compound  space group  system  method  result
rhombohedral SiNF  R-3m  -  r²SCAN+D4  volume 11 Å³ per atom
rhombohedral Zn3In2Se6  R3  -  HSE  calculated band gap 1.9 eV
monoclinic TiAs2O7 (titanium pyroarsenate)  C2  -  r²SCAN+U, scaled to measurement  energy of Mn⁴⁺'s ²E line from r2SCAN+U 1.81 eV
trigonal K3BiAs6Se12  P-3  germanium-on-arsenic substitution  the study of a defect (r²SCAN+rVV10, against HSE06's band edges)  defect's formation energy in mid-gap, under the growth that favours it 0.45 eV
PdPtSi  Pnma  -  r²SCAN  energy above competing phases -22 meV/atom; states at Fermi level 0.18 per eV per atom
2e15 cm⁻³ doped GaAs of thickness 1 µm  -  -  GGA-PBEsol  energy above the binaries 0.0 meV per atom
orthorhombic CsCl3  Pnma  -  r²SCAN+rVV10  volume 33 Å³ per atom
Br/CCH/CH3-terminated Si(111) (θ = 1/3 each, ε = −2%)  -  -  GGA-PBEsol  grafting energy -0.186 eV per site
SrThI6  P-31c  interstitial H  r²SCAN+rVV10, against HSE06's band edges  defect's acceptor level, above the valence-band top 2.05 eV; defect's deepest level, from the nearer band edge 2.02 eV
tetragonal EuCuGa3  I4mm  (112) face  RPBE  barrier to splitting gaseous H2 in RPBE 0.81 eV; energy of H2's fragments side by side in RPBE 0.18 eV; transition-state energy for splitting H2 in RPBE 0.81 eV
cubic Pt2Ga  Fm-3m  -  GGA-PBE  density 15.07 g/cm³; energy above competing phases 47 meV/atom; cohesive energy 5.05 eV/atom; states at Fermi level 0.36 per eV per atom
KHf2N3  P-3m1  -  r²SCAN  magnetic moment 0.0 μB per atom
Si: the Si(001) surface with 2 Sn and 1 H added, structure 848a75  -  -  Ours   (PBEsol)  energy from the start 0.12 eV
LuMgHfN3  Imm2  -  r²SCAN  formation energy -1.8 eV per atom
MgSeO3  R-3  -  G0W0@r²SCAN  calculated band gap by G0W0 7.04 eV
RbSn2F5  P21/m  -  r²SCAN+rVV10  formation energy -2.6 eV per atom